crystal  symmetry  measured  method  formation energy per atom [eV atom⁻¹]
LaHgMo₂O₈  P1̄  -  r2SCAN  -2.33
Co₂ZrIn  Fm3̄m  -  r2SCAN  -0.30
Li₂AgFeF₆  R3  -  r2SCAN+U  -2.55
InTeI  Pnnm  -  HSE06+D3  -0.48
AgScS₂  Fd3̄m  -  r2SCAN+rVV10  -1.41
Cs₃CoO₄  Fmm2  -  r2SCAN+U  -1.26
strontium dihydride  P4/nmm  SrH2 (Pnma): formation enthalpy -180.5 kJ/mol (298 K)  HSE06  -0.57
Hf₃Cl₁₀  C2/m  -  r2SCAN+rVV10  -2.03